{"compound": "TaMoS₂Se₂", "space_group": "No. 187", "system": "neutral Ta vacancy (V_Ta), 24-atom cell", "method": "PBE+D3(BJ)", "density of states within about 0.4 eV of the Fermi energy [states/eV per atom]": 0.396}
{"compound": "KIn3", "space_group": "Fm-3m", "system": "(110) surface, 8.0 Å film", "method": "PBE", "remark": "doubtful: it includes the strain energy of another functional's geometry", "surface energy γ [J/m^2]": 0.15}
{"compound": "PtIrGeSi", "space_group": "No. 31", "system": "(100)-oriented surface, 5.4 Å film", "method": "PET-OMAD-S (machine-learned potential)", "surface energy γ [J/m^2]": 1.81}
{"compound": "ordered Mg₀.₇₅Zn₀.₂₅O", "space_group": "No. 221", "method": "PET-OMat-S (machine-learned potential)", "θD from the mean sound velocity [K]": 752.9}
{"compound": "In₂AlP₂As", "space_group": "No. 156", "method": "PET-OMAD-S+D3(BJ) (machine-learned potential)", "lowest optical phonon frequency at Γ (imaginary shown as negative) [cm⁻¹]": 40.44}
{"compound": "Hf₃Zn₂CoGa₃", "space_group": "No. 174", "method": "LDA", "remark": "doubtful: it includes the strain energy of another functional's geometry", "energy of mixing ΔE_mix (reference states: HfCoGa and HfZnGa, both in space group P6̄2m) [meV per atom]": 1.518}
{"compound": "TiMoN2", "space_group": "P63/mmc", "system": "Mn substituting for Ti, 1 in 8", "method": "PBEsol", "remark": "doubtful", "lattice parameter along the a axis [Å]": 2.818, "unit-cell parameter c [Å]": 11.04, "average distance from the dopant site to its 6 nearest neighbors [Å]": 2.085, "volume change per atom [%]": -1.439}
{"compound": "spinel CdAl2O4", "space_group": "Fd-3m", "system": "Zn substituting for Cd, 1 in 8", "method": "PET-OMat-S (machine-learned potential)", "energy of substitution [eV]": -1.23}